DFT results

Compound & Symmetry & Theory & Result \\
\hline
hexagonal Al3 Ge2 Ru1 Y3 & P6̄2m & r2SCAN & resistivity times mean free path along worst axis 78.2 ×10⁻¹⁶ Ω m² \\
monoclinic Li2 N4 Re1 Y1 & C2 & r2SCAN & hole mass (at 17° from c) 2.2 m_e; hole mass (along b) 2.8 m_e; hole mass (at 17° from the normal to the bc plane) 6.4 m_e \\
Zn2MnCl6 & C2/c & r2SCAN+U+rVV10 & hole mass (along b) 4.3 m_e; hole mass (at 19° from [10−1]) 10 m_e; hole mass (at 15° from [101]) 37 m_e \\
Pr3EuAl4O12 & C2 & r2SCAN & net moment without the 4f moments of Pr 6 μB per formula unit; magnetisation without the 4f moments of Pr 0.33 T \\
KNa2PbF8 & P2/m & HSE06 & sizes of the largest moments within atomic spheres (F) 0.48 μB \\
monoclinic Br1 H2 O6 Rb1 Se2 Zn1 & P2/c & r2SCAN & elastic constant (C46) -0.5 GPa \\
cubic Ca1 F6 Pb1 Rb2 & Fm3̄m & r2SCAN & volume 20 Å³/atom \\
tetragonal Ag2 Bi1 Mg2 & P4/mbm & r2SCAN & field gradient Vzz (Bi) 4.82 ×10²¹ V/m²; field gradient's asymmetry (Bi) 0.00; quadrupole coupling size (Bi) 49.2 MHz; highest NQR line (Bi) 8.20 MHz \\